Al2O3 in R-3, Cl substituting for O, 1 in 24 / GGA-PBEsol / lattice parameter along the a axis 4.904 angstrom / unit cell dimension c 13.72 angstrom / average distance from the dopant site to its 4 nearest neighbors 2.360 angstrom / volumetric strain based on volume per atom 5.333 %
Fe3Co in R-3m / GGA-PBEsol / lattice parameter along the a axis 7.910 angstrom / unit cell dimension c 2.430 angstrom